Simulation summary

zirconium molybdenum iridium silicide ZrMoIr₂Si₂ (Pmc2₁), (010) facet, 7.2 Å film by DFT-PBEsol => mean nearest-neighbor separation 2.459 Å, film thickness (nucleus to nucleus) 5.901 Å, closest atom–atom distance 2.315 Å
Ge₃Si₂C (Imm2), (100) facet, 9.1 Å film by DFT (LDA) => mean nearest-neighbor separation 2.037 Å, film thickness (nucleus to nucleus) 8.143 Å, closest atom–atom distance 1.770 Å
ZnPtAs2 (R3m), (11-20) surface, 8.0 Å film by DFT-PBEsol => mean nearest-neighbor separation 2.491 Å, film thickness (nucleus to nucleus) 5.494 Å, closest atom–atom distance 2.478 Å
Si₃H, 2D slab, with Br for the outermost H by DFT-PBEsol => mean nearest-neighbor separation 2.284 Å, separation of the outermost nuclei along the surface normal 11.52 Å, separation between a replacement atom and the closest atom in the rest of the thin film 2.225 Å
cobalt boride CoB (Pnma), (001) facet, 7.7 Å film by DFT (LDA) => mean nearest-neighbor separation 1.891 Å, film thickness (nucleus to nucleus) 6.513 Å, closest atom–atom distance 1.723 Å
Fe2SeTe (P4/nmm), sheet, 2 layers by PBE+D3(BJ) => mean nearest-neighbor separation 2.439 Å, separation of the outermost nuclei along the surface normal 9.643 Å, average interlayer distance d 6.298 Å
In2PAs (R3m), (11-20) surface, 10.7 Å film by DFT-PBE => mean nearest-neighbor separation 2.589 Å, film thickness (nucleus to nucleus) 9.249 Å, closest atom–atom distance 2.541 Å
platinum palladium silicide PtPdSi (P6̄2m), (101̄0) facet, 5.6 Å film by DFT-PBEsol => mean nearest-neighbor separation 2.393 Å, film thickness (nucleus to nucleus) 4.111 Å, closest atom–atom distance 2.344 Å
titanium molybdenum nitride Ti₅MoN₆ (C2/m), (100) facet, 4.5 Å film by DFT-r2SCAN => mean nearest-neighbor separation 2.049 Å, film thickness (nucleus to nucleus) 2.952 Å, closest atom–atom distance 1.996 Å
SbPO₄ (P2₁/m), (010) facet, 7.3 Å film by DFT-PBEsol => mean nearest-neighbor separation 1.647 Å, film thickness (nucleus to nucleus) 5.745 Å, closest atom–atom distance 1.530 Å
magnesium zinc oxide MgZnO₂ (Cmmm), (010) facet, 7.9 Å film by DFT-PBE => mean nearest-neighbor separation 1.914 Å, film thickness (nucleus to nucleus) 6.976 Å, closest atom–atom distance 1.906 Å
Cd2Hg2SeTe3 (R3m), (11-20) surface, 11.6 Å film by DFT-r2SCAN => mean nearest-neighbor separation 2.733 Å, film thickness (nucleus to nucleus) 9.744 Å, closest atom–atom distance 2.593 Å
titanium tin sulfide TiSnS₄ (C2/m), 2D slab, 1 layer by PBE+D3(BJ) => mean nearest-neighbor separation 2.473 Å, separation of the outermost nuclei along the surface normal 2.923 Å, cell parameter a 3.516 Å, unit-cell parameter b 6.221 Å
TaW (Cmmm), (100) surface, 9.6 Å film by DFT (LDA) => mean nearest-neighbor separation 2.670 Å, film thickness (nucleus to nucleus) 7.852 Å, closest atom–atom distance 2.610 Å
ferroelectric orthorhombic HfO₂, (100) facet, 5.2 Å film by DFT-PBEsol => mean nearest-neighbor separation 2.000 Å, film thickness (nucleus to nucleus) 4.502 Å
TiGeO₄ (Imm2), (100) facet, 3.7 Å film by DFT-PBEsol => mean nearest-neighbor separation 1.766 Å, film thickness (nucleus to nucleus) 2.464 Å, closest atom–atom distance 1.730 Å
hafnium zirconium nitride HfZrN₂ (C2/m), (010) facet, 6.4 Å film by DFT-PBE => mean nearest-neighbor separation 2.146 Å, film thickness (nucleus to nucleus) 4.671 Å, closest atom–atom distance 2.070 Å
Al₂NP (R3̄m), (112̄0) facet, 4.7 Å film by DFT-PBEsol => mean nearest-neighbor separation 2.083 Å, film thickness (nucleus to nucleus) 3.469 Å, closest atom–atom distance 1.904 Å
Pt₂GeSi (Pmn2₁), (100) facet, 3.7 Å film by DFT-PBE => mean nearest-neighbor separation 2.457 Å, film thickness (nucleus to nucleus) 2.994 Å, closest atom–atom distance 2.417 Å
cadmium zinc sulfide CdZn₃S₄ (Amm2), (010) facet, 9.3 Å film by DFT-PBEsol => mean nearest-neighbor separation 2.244 Å, film thickness (nucleus to nucleus) 8.666 Å, closest atom–atom distance 2.192 Å
zinc bismuth selenide ZnBi₂Se₄ (R3̄m), 2D slab, 1 layer by PBE+D3(BJ) => mean nearest-neighbor separation 2.773 Å, separation of the outermost nuclei along the surface normal 10.01 Å, cell parameter a 4.024 Å
Bi₄Sb₂Te₉ (C2/m), 2D slab, 2 layers by r²SCAN+D3(BJ) => mean nearest-neighbor separation 3.052 Å, separation of the outermost nuclei along the surface normal 18.00 Å, average interlayer distance d 10.46 Å
strontium cobalt arsenide SrCo₂As₂ (I4/mmm), (101) facet, 11.3 Å film by DFT-PBE => mean nearest-neighbor separation 2.455 Å, film thickness (nucleus to nucleus) 10.21 Å, closest atom–atom distance 2.223 Å
titanium nickel germanide TiNiGe (Pnma), (100) facet, 12.4 Å film by DFT-PBEsol => mean nearest-neighbor separation 2.375 Å, film thickness (nucleus to nucleus) 11.47 Å, closest atom–atom distance 2.258 Å